First-principles data

Crystal  Space group  System  Method  Remark  Ionization energy [eV]
CdAl4P4Se  R3m  (11-20) face  DFT (r2SCAN)  -  5.84
thortveitite-type Sc2Ge2O7  -  (110) face  DFT (r2SCAN)  -  7.68
chalcopyrite ZnSnAs2  I-42d  (110) face  r2SCAN+rVV10  -  5.08
SrP3  C2/m  (20-1) surface  DFT (r2SCAN)  -  2.99
Ca4CdS5  R3m  (11-20) face  DFT (r2SCAN)  -  5.23
Mg3TeSe2  C2/c  (131) face  DFT (r2SCAN)  -  5.40
FeTiSbO6  P42nm  (110) face  r2SCAN+U+rVV10  -  7.65
HgCd4Te5  I-4  (210) face  DFT (r2SCAN)  -  5.42
Cs2PtC2  P-3m1  (10-10) face  DFT (r2SCAN)  -  1.39
Zn3Ga2O6  R3m  (11-20) face  DFT (r2SCAN)  -  6.11
CaTa4O11  P6322  (11-20) face  r2SCAN+rVV10  -  7.41
Cu2ZnSiSe2S2  Pc  (010) face  DFT (r2SCAN)  -  5.18
WOI2Br  C2/m  (20-1) surface  DFT (r2SCAN)  -  5.69
SiP2O7  P63/m  (10-10) surface  DFT (r2SCAN)  -  9.48
BeSiAsP  Cc  (010) face  r2SCAN+rVV10  -  5.62
DyBrF2  R-3m  (0001) face  r2SCAN+rVV10  4f levels left out  7.94